First-principles data

Task: estimate the DFT-HSE06 result for Ba2TeSe in R-3m, no. 166.
Answer: computed band gap 2.4 eV

Q: What does r2SCAN+U give for ZnSc2GeO6 in P-1, no. 2?
A: The atomic volume is 11 A^3/atom.

Q: What does DFT-r2SCAN give for VPd5 in I4_1/amd, no. 141?
A: The formation energy per atom is -0.2 eV/atom.

Task: estimate the r2SCAN+U result for NbV3O8 in C2, no. 5.
Answer: ρ_calc 4.91 g/cm3 and E_hull (compound itself excluded from the hull) 14 meV/atom

Task: estimate the DFT-r2SCAN result for Ba2OsC2 in Fmmm.
Answer: ρ_calc 7.10 g/cm3, E_hull (compound itself excluded from the hull) 171 meV/atom, cohesive energy (E_coh) 5.40 eV/atom and total density of states (TDOS) at EF 0.37 per eV per atom

Task: estimate the DFT-r2SCAN result for NbCu2 in P6/mmm, no. 191 (NM calculation).
Answer: formation energy per atom 0.0 eV/atom

Q: What does r2SCAN+U give for Fe17O24 in Cm, no. 8?
A: The magnetic moment is 0.8 μ_B/atom.

Q: What does DFT-r2SCAN give for La6VN in P-1, no. 2 (remark: the magnetic order is undecided)?
A: The magnetic moment is 0.2 μ_B/atom.